Q: What does rigid-ion Morse (force field) give for the barium zirconium titanium oxide Ba2ZrTiO6 (Fm-3m) (at 10 GPa)?
A: The mean atomic volume is 13.0 Å3/atom.

Task: estimate the mBJ result for GeBi2Se2Te2 (Imm2) (remark: doubtful: so small a gap may close between the k-points).
Answer: theoretical band gap 0.08 eV

Q: What does PBE give for the indium aluminum zinc oxide InAlZnO4 (R3m) ((0001) biaxial strain, ε = -1%)?
A: The hole effective mass (harmonic mean over directions) is 2.191 m0, the energy difference ΔE with respect to the unstrained lattice is 2.100 meV per atom and the mean in-plane normal stress in the tension-positive convention is -2.757 GPa.

Task: estimate the SevenNet-l3i5 (machine-learned potential) result for the lead zirconium niobium oxide Pb2ZrNbO6 (P4/mmm).
Answer: ΔH_f -2.15 eV per atom

Q: What does LAK give for the tungsten molybdenum nitride WMo3N4 (Fmm2)?
A: The electronic density of states near the Fermi level (within about 0.4 eV) is 0.524 states/eV per atom.

Task: estimate the LDA result for Al4P3As (Amm2) (-1% biaxial strain in the (001) plane).
Answer: theoretical direct band gap 1.355 eV

Q: What does PET-OMat-S (machine-learned potential) give for wurtzite SiGe ((0001) biaxial strain, ε = -0.8%)?
A: The mean atomic volume is 21.7 Å3/atom.

Task: estimate the PBEsol result for the Au-Pd-In compound Au2PdIn (P4/mmm) ((001) biaxial strain, ε = -2%).
Answer: unit-cell parameter a 3.991 Å, c-axis lattice parameter 4.255 Å, density ρ 15.07 g/cm³, average nearest-neighbor distance 2.822 Å, shortest In–neighbor distance in the first coordination shell 2.822 Å and maximum first-shell bond length around indium 2.917 Å

Q: What does PBE+D3(BJ) give for the niobium tungsten molybdenum selenide NbW2MoSe8 (Pmm2) (uniaxial [001] strain of +1.5%)?
A: The energy difference ΔE with respect to the unstrained lattice is 2.307 meV per atom and the applied uniaxial stress (σ > 0 for tension) is 2.470 GPa.

Q: What does MACE-MPA-0 (machine-learned potential) give for the Ni-Ag-Sn compound Ni3Ag3Sn2 (Pmm2)?
A: The modulus of rigidity (Hill average) is 29.82 GPa, the modulus of elasticity (Hill average) is 81.33 GPa, the ν_H is 0.364, the longitudinal sound velocity v_l (polycrystalline) is 3.829 km/s, the transverse wave speed c_T in a polycrystalline solid is 1.773 km/s and the Θ_D (elastic) is 235.3 K.

Q: What does PET-OMat-S (machine-learned potential) give for Ni2CoGeSi2 (Pm) (+3% biaxial (001) strain at constant perpendicular cell length)?
A: The energy difference ΔE with respect to the unstrained lattice is 23.88 meV per atom and the mean in-plane normal stress in the tension-positive convention is 9.800 GPa.

Q: What does PBEsol give for the cesium rubidium tin fluoride CsRbSnF6 (P3m1) ((10-10) biaxial strain, ε = +1%)?
A: The mean atomic volume is 18.3 Å3/atom.

Task: estimate the LDA result for the Cu-Al compound Cu3Al5 (Pm).
Answer: electronic density of states near the Fermi level (within about 0.2 eV) 0.297 states/eV per atom

Task: estimate the PBE result for Lu2Si2O7 (C2/m).
Answer: ⟨d⟩ from the Lu site to its 6 NNs 2.224 Å

Q: What does PET-OMat-S (machine-learned potential) give for Nb2CN (R-3m) ((10-10) biaxial strain, ε = +1.5%)?
A: The mean atomic volume is 11.5 Å3/atom.

Q: What does LDA give for the yttrium aluminum gallium nitride YAlGaN3 (P3m1)?
A: The conduction-band effective mass is 0.38 m0.